Calculated properties

| formula | space group | method | remark | result |
|---|---|---|---|---|
| rubidium samarium yttrium telluride (Rb3Sm2YTe6) | C2/m | HSE06 | 4f levels left out | computed band-gap energy 1.9 eV |
| C9H15NO3 | P21 | r2SCAN+rVV10 | - | energy above the hull (EAH) 179 meV atom⁻¹; atomization energy per atom 4.49 eV/atom; theoretical density 1.34 g/cm³ |
| lanthanum cobalt nickel phosphide (La2CoNi3P4) | P-4m2 | r2SCAN | - | closest Ni–P contact distance 2.27 Å; closest Co–P contact distance 2.36 Å; closest La–P contact distance 3.08 Å |
| intermetallic Sr8InGa2 | C2/m | r2SCAN | - | rigidity modulus 12.3 GPa; E-modulus 30.4 GPa; lateral contraction ratio ν 0.24; theoretical density 3.66 g/cm³; incompressibility K 19.0 GPa; universal elastic anisotropy index 0.82 |
| intermetallic CoNi2Pt8 | C2/m | r2SCAN | - | density of states at the Fermi energy 0.92 per eV per atom |
| thallium manganese chromium sulfide (Tl2Mn2CrS6) | C2/m | r2SCAN | - | computed band-gap energy 0.0 eV |
| Sr10O(PO4)6 | P3 | r2SCAN | - | ⟨V_Bader⟩(Sr) 17.2 Å³; ⟨V_Bader⟩(P) 2.8 Å³; ⟨V_Bader⟩(O) 16.2 Å³ |
| intermetallic Ni12AlSn3 | P4/mmm | r2SCAN | - | atomic volume 12 Å^3/atom |
| PtAsSe | P2_13 | r2SCAN | - | ⟨q_Bader⟩(Pt) -0.17 e; ⟨q_Bader⟩(As) 0.39 e; ⟨q_Bader⟩(Se) -0.22 e |
| Bi3Sb2Te2 | C2/m | r2SCAN+rVV10 | - | atomic volume 35 Å^3/atom |
| C6H12N2S2 | P2_1/c | r2SCAN+rVV10 | - | 2p orbital population per C atom (occupied states) 2.9; occupied C 2p band center relative to the valence band maximum -5.65 eV; 1s orbital population per H atom (occupied states) 0.7; occupied H 1s band center relative to the valence band maximum -6.02 eV; 2p orbital population per N atom (occupied states) 3.8; occupied N 2p band center relative to the valence band maximum -4.64 eV |
| Ba2Ag3Te4 | Cmce | r2SCAN+rVV10 | - | density of states at the Fermi energy 0.064 per eV per atom |
| aluminum silicide (Al5Si) | Cmmm | r2SCAN | - | bulk elastic modulus 92 GPa |
| V2Ni | Fmmm | r2SCAN | - | absolute value of the nuclear quadrupole coupling constant of nickel 3.33 MHz; highest Ni NQR frequency 1.67 MHz |
| La3Pd2Pt2Ge4 | Immm | r2SCAN | - | reflection dip wavelength λ_dip 420 nm; minimum reflectance of the dip 35 % |
| intermetallic Sc6IrPt5 | Cmmm | r2SCAN | - | partial DOS of Sc 3d states at E_F per eV and Sc atom 0.43; partial DOS of Ir 5d states at E_F per eV and Ir atom 0.43; partial DOS of Pt 5d states at E_F per eV and Pt atom 0.26 |